Q: What does DFT (PBEsol) give for the band of the wag of NH2 bonded to Hf and Si (the 3rd highest in wavenumber of 3 such; one mode per cell) at the reacting site before the step N-HfCl3* + N2H4 → N-HfCl2(NHNH2)* + HCl (earlier: HfCl4 binds at N-H and loses Cl as HCl) on β-Si$_{3}$N$_{4}$(0001) (NH$_{2}$: 6.0 nm⁻², NH: 6.0 nm⁻²) (1.5 nm² surface cell) (remark: such values missed their lab check in r2SCAN+rVV10; less sure, as it couples to atoms that were held)?
A: The harmonic wavenumber is 701 cm-1.

Task: estimate the r2SCAN+rVV10 result for substitutional W at the Co site of the coincident-site heterointerface between Si-terminated CoSi$_{2}$(111) and a two-layer graphene stack (substituting for Co 2.0 Å from the interface plane, one solute atom per 1.10 nm², matched at 3:7 surface cells, rotated by 10.9°, graphene strained by 0.1% and 0.1%) (remark: not checked against measurements; an idealized interface, with no sites tried inside the graphene).
Answer: segregation energy from its most stable form, off the lattice sites beside an empty Co site, in bulk CoSi2 (negative if bound) -0.70 eV

Q: What does HSE06 hybrid DFT give for O_i in a-In-Zn-O (In:Zn = 2:1) (at a site where it rests at charge 0 as a peroxide ion, with O bonded to In at 2.16 Å, In at 2.36 Å, In at 2.43 Å, In at 2.57 Å, and O bonded to In at 2.20 Å, In at 2.31 Å) (remark: a learned potential made the glass; not checked against measurements, and a related check on crystals missed; the RPA puts such levels lower in energy; one site in one model; includes a lasting rearrangement of the glass)?
A: The transition level below conduction band (0/-2) is 0.59 eV.

Task: estimate the G0W0@ωB97X-D3(BJ)//ωB97X-D3(BJ) result for gaseous V(NCO)4 (name: tetrakis(isocyanato)vanadium) (remark: not checked against measurements).
Answer: binding energy of occupied level 1 (counted from the highest, with levels of like energy grouped) 9.4 eV, binding energy of occupied level 2 (counted from the highest, with levels of like energy grouped) 11.2 eV, binding energy of occupied level 3 (counted from the highest, with levels of like energy grouped) 12.1 eV, binding energy of occupied level 4 (counted from the highest, with levels of like energy grouped) 12.3 eV, binding energy of occupied level 5 (counted from the highest, with levels of like energy grouped) 12.6 eV and binding energy of occupied level 6 (counted from the highest, with levels of like energy grouped) 13.0 eV

Task: estimate the DD-PBE0 on HSE06 geometries result for a Cl atom occupying an O lattice site adjacent to a N atom occupying an O lattice site in monoclinic zirconium dioxide (#14) (charge +1, spin 1/2, on the O site with 3 Zr at a mean 2.09 Å and the O site with 3 Zr at a mean 2.09 Å, about C1 symmetry, nucleus: O with 4 Zr at 2.19 to 2.31 Å, 2.89 Å from the atom with the most spin) (remark: this charge is never the stable one).
Answer: isotropic ¹⁷O hyperfine coupling a -6.60 MHz, axial ¹⁷O hyperfine coupling b (A∥ = a + 2b) -2.90 MHz, quadrupole coupling eQVzz/h of ¹⁷O 0.79 MHz and net spin on the atom (in its Voronoi cell) 0.017 electrons

Task: estimate the rev-vdW-DF2 result for a bilayer of boron phosphide on WSSe (Se-W-S from the bottom) sliding from AbA Bc to AbA Ca stacking (stacking written from the bottom layer up, anion sites capitalized, lattice mismatch fully accommodated by strain) (remark: not checked against measurements; only one of the two stackings is stable, so it can't switch).
Answer: change in the electrostatic potential step (vacuum above minus below) -8.3 mV and switchable 2D polarization (half the magnitude of the change in the vertical dipole per area) 0.037 pC/m

Task: estimate the LAK on r2SCAN geometries result for a Zn atom (bonded to 5 O at 1.95 to 2.33 Å) in amorphous Ga-Zn-O with Ga:Zn = 1:1 (sample 6, generated by quenching, no defect introduced) (remark: such values missed their lab check; a learned potential made the glass).
Answer: quadrupole coupling C_Q of ⁶⁷Zn 16.5 MHz

Q: What does HSE06 hybrid DFT give for a Be atom occupying a B lattice site adjacent to a N-on-B antisite in h-boron nitride (at the measured lattice, charge 0, spin 1/2, about Cs symmetry, nucleus: N with 1 N at 1.34 Å, 1 B at 1.45 Å and 1 Be at 1.59 Å, 1.34 Å from the atom with the most spin)?
A: The isotropic ¹⁴N hyperfine coupling a is 2.83 MHz, the axial ¹⁴N hyperfine coupling b (A∥ = a + 2b) is 10.0 MHz, the quadrupole coupling eQVzz/h of ¹⁴N is 5.34 MHz, the field-gradient asymmetry η is 0.43, the net spin on the atom (in its Voronoi cell) is 0.174 electrons and the net s spin on the atom (in its PAW sphere) is 0.003 electrons.